Compound; Space group; Case; Functional; Remark; Result
InSnP; F-43m, cubic; -; PBEsol+D3(BJ); "doubtful; without LO-TO splitting"; highest zone-center phonon 110 cm-1
Ca₃Zn₃Bi₂SbH₃; R3, rhombohedral; -; r2SCAN; -; "density 5.843 g/cm³; mean distance to the nearest neighbour 2.131 Å; lattice constant a 7.603 Å; lattice constant c 14.63 Å; mean distance from Sb to its 3 nearest neighbours 2.617 Å; mean distance from Bi to its 3 nearest neighbours 2.695 Å"
Pt₂CdGa; P4/mmm, tetragonal; -; PET-OMat-S (machine-learned potential); -; lowest optical phonon at the zone centre (negative if imaginary) 56.26 cm⁻¹
InAl₃P₂Sb₂; Cm, monoclinic; ε_biax = +2% in the (001) plane, all other strains zero; SevenNet-0 (machine-learned potential); -; lowest optical phonon at the zone centre (negative if imaginary) 60.42 cm⁻¹